Computed values

crystal	space group	system	method	tensile surface stress τ averaged over in-plane directions [N/m]
monoclinic copper niobate(010) surface	P21/c	terminated by a half layer of Cu, with O, O, Nb, O, O, Nb, O, O and Cu beneath	r²SCAN	-1.9
BaAg2As2(101) surface	I4/mmm	terminated by a half layer of Ba, with Ag beneath	r²SCAN	0.7